First-principles data

Calculations on hexagonal Hf6CoAl2 (P-62m) with r2SCAN yield a crystallographic density Dx of 11.27 g cm⁻³, a ΔE vs. competing phases of -8 meV per atom, a crystal binding energy relative to isolated atoms of 5.90 eV per atom and a N(EF) of 1.02 per eV per atom.

Calculations on NaAlP2S6 (Fdd2) with r2SCAN yield a crystallographic density Dx of 2.13 g cm⁻³, a ΔE vs. competing phases of 16 meV per atom and a crystal binding energy relative to isolated atoms of 3.68 eV per atom.

With r2SCAN, we obtain for orthorhombic Ni2NbBO6 (Pnma) a crystallographic density Dx of 5.42 g cm⁻³, a ΔE vs. competing phases of -18 meV per atom and a crystal binding energy relative to isolated atoms of 6.06 eV per atom.

Calculations on hexagonal Ni3InPb2 (P6/mmm) with r2SCAN yield a crystallographic density Dx of 10.70 g cm⁻³, a ΔE vs. competing phases of 89 meV per atom, a crystal binding energy relative to isolated atoms of 3.65 eV per atom and a N(EF) of 0.42 per eV per atom.

Calculations on tetragonal WO2I2 (I4/mmm) with optB86b-vdW yield a crystallographic density Dx of 6.33 g cm⁻³, a ΔE vs. competing phases of -40 meV per atom and a N(EF) of 0.21 per eV per atom. Measurements on WO2I2 (phase not stated) find a density of 6.39 g/cm³.

Calculations on Nb2WSe4Br2 (Cm) with r2SCAN+rVV10 yield a crystallographic density Dx of 7.13 g cm⁻³ and a crystal binding energy relative to isolated atoms of 4.87 eV per atom.

With r2SCAN+rVV10, we obtain for SbCl4F (I-4) a crystallographic density Dx of 2.96 g cm⁻³ and a crystal binding energy relative to isolated atoms of 2.72 eV per atom.

Calculations on LiCuTe (P4/nmm) with r2SCAN+rVV10 yield a crystallographic density Dx of 5.84 g cm⁻³, a ΔE vs. competing phases of 37 meV per atom and a crystal binding energy relative to isolated atoms of 3.34 eV per atom.